| Formula | Space group | Method | Remark | Result |
|---|---|---|---|---|
| SrSnVO5 | #15 | r2SCAN+U | - | maximum local spin magnetic moment μ_spin within a sphere 0.72 μ_B |
| RbLi2TeI | #107 | r2SCAN+rVV10 shifted to the HSE06 gap | - | refractive index perpendicular to the c axis at 589 nm 2.06; refractive index at 589 nm for light polarized along c 2.08 |
| Ca3As2F | #15 | r2SCAN meta-GGA | - | electron DOS effective mass 3.3 m₀; conduction band effective density of states Nc at 300 K 1.5e+20 cm^-3; energy separation to the next conduction band 0.30 eV; valence-band hole effective mass 1.1 m₀; density-of-states mass md* for holes 1.5 m₀; valence-band effective DOS at 300 K 4.7e+19 cm^-3 |
| Cr2RhIr | #139 | r2SCAN meta-GGA | - | first-neighbor distance r(Cr–Ir) 2.66 Å; first-neighbor distance r(Cr–Rh) 2.66 Å |
| Na2Ba6Nb2O9(PO4)2 | #164 | HSE06 hybrid DFT | - | computed Eg 4.68 eV |
| La4Ni2InGe4 | #12 | r2SCAN meta-GGA | - | Ge 4p partial density of states at the Fermi level per eV per Ge atom 0.24 |
| TbAg2Si2 | #139 | r2SCAN meta-GGA | - | n(Tb 5d) per atom summed over filled states 2.3; terbium 5d band centre (filled states only, Fermi level at zero) -2.84 eV; n(Ag 4d) per atom summed over filled states 9.7; silver 4d band centre (filled states only, Fermi level at zero) -5.86 eV; n(Si 3p) per atom summed over filled states 3.2; silicon 3p band centre (filled states only, Fermi level at zero) -3.68 eV |
| Ba2LaMoO6 | #12 | r2SCAN+U | - | n(Mo 4d) per atom summed over filled states 3.4; molybdenum 4d band centre (filled states only, valence band top at zero) -4.66 eV; n(O 2p) per atom summed over filled states 4.9; oxygen 2p band centre (filled states only, valence band top at zero) -3.18 eV |
| C28H30MnN4O8 | #2 | r2SCAN+rVV10 | - | avg. Bader charge (N) -1.35 e; avg. Bader charge (H) 0.20 e; avg. Bader charge (Mn) 1.59 e; avg. Bader charge (C) 0.29 e; avg. Bader charge (O) -1.28 e |
| Ti8RhCu3 | P4/mmm | r2SCAN meta-GGA | metallic, and in good metals electrons carry most of the heat | K/μ 2.16; vl 6.13 km s⁻¹; transverse sound velocity 3.28 km s⁻¹; average speed of sound 3.66 km s⁻¹; ΘD 439 K; κ_min 1.1 W/m-K |
| MoRh5 | #189 | r2SCAN meta-GGA | - | K0 291 GPa |
| C6H6CaCl2N2O | #7 | r2SCAN+rVV10 | - | density-of-states mass md* for holes 12 m₀; valence-band effective DOS at 300 K 1e+21 cm^-3; ΔE(VB1–VB2) 0.00 eV |